compound	symmetry	system	experimental value	method	remark	result
Pd2Ge2TeSe	P21	-	-	r²SCAN	-	DOS within ~0.4 eV of EF 0.263 states/eV per atom
MnPd2	Fmmm	-	MnPd2 (orthorhombic, Pnma): ordered moment = 4 μB (powder, for Mn, sample with 32 at% Mn, neutron diffraction)	GGA-PBEsol	-	DOS within ~0.4 eV of EF 0.594 states/eV per atom; maximum spin magnetic moment on a single atom 3.617 μ_B
WTa3S8	P-6m2	-	-	mBEEF	-	DOS within ~0.4 eV of EF 0.478 states/eV per atom
La4IrO7	C2/m	at 4 GPa	-	r²SCAN	-	DOS within ~0.4 eV of EF 0.207 states/eV per atom
Cu5Pt7	P3m1	on the lattice of Cu5Co7	-	GGA-PBEsol	-	DOS within ~0.4 eV of EF 0.561 states/eV per atom
CoPt2Pd5	I4/mmm	no spin	-	WC	-	DOS within ~0.4 eV of EF 1.909 states/eV per atom
CrN	I4/mmm	+2% biaxial strain in the (110) plane	unstrained CrN (phase not stated): ordered moment = 2.36 μB (for Cr, 4.2 K, low-temperature distorted phase, neutron diffraction)	r²SCAN	-	DOS within ~0.4 eV of EF 0.132 states/eV per atom; maximum spin magnetic moment on a single atom 2.698 μ_B; strain-induced change in total energy 14.78 meV per atom; mean biaxial stress (tension positive) 12.56 GPa
GeSi4C7	Amm2	-	-	rev-vdW-DF2	-	DOS within ~0.4 eV of EF 0.240 states/eV per atom
FeCu12In3	P4/mmm	-	-	GGA-PBEsol	-	DOS within ~0.4 eV of EF 0.445 states/eV per atom; spin polarization P close to the Fermi level -35.78 %; maximum spin magnetic moment on a single atom 2.643 μ_B
σ-Ta2Al	P42/mnm	+1% uniaxial strain along [100], other dimensions held	-	optPBE-vdW	-	DOS within ~0.4 eV of EF 0.648 states/eV per atom
La10Ag8ZnCu	I4/mmm	-	-	HISS	-	DOS within ~0.4 eV of EF 0.729 states/eV per atom
SrPdIn3Ga	Cm	-1% uniaxial strain along [010]	-	HSE	-	DOS within ~0.4 eV of EF 0.332 states/eV per atom; strain-induced change in total energy 0.660 meV per atom; uniaxial tensile stress (negative in compression) -0.790 GPa
Ba8InN4	R-3m	-	-	BLYP	doubtful: the average over energy may be far from the value at the Fermi level itself, and can even change the other way	DOS within ~0.4 eV of EF 0.532 states/eV per atom
Bi5SnS5	C2/m	-	-	WC	-	DOS within ~0.4 eV of EF 0.404 states/eV per atom
Ge4Si5C3	P3m1	+1.6% biaxial strain in the (0001) plane	-	GGA-PBEsol	-	DOS within ~0.4 eV of EF 0.137 states/eV per atom; strain-induced change in total energy 4.101 meV per atom; mean biaxial stress (tension positive) 2.843 GPa
MnFe14Si	Cmmm	-	-	SOGGA	-	DOS within ~0.4 eV of EF 1.009 states/eV per atom; spin polarization P close to the Fermi level 27.58 %; maximum spin magnetic moment on a single atom 2.256 μ_B